## Cd2GeSe4 in I-4, S substituting for Se, 1 in 20
LDA results
calculated largest spacing between adjacent energy levels near the Fermi level: 0.879 eV
calculated energy gap between occupied and unoccupied states: 0.879 eV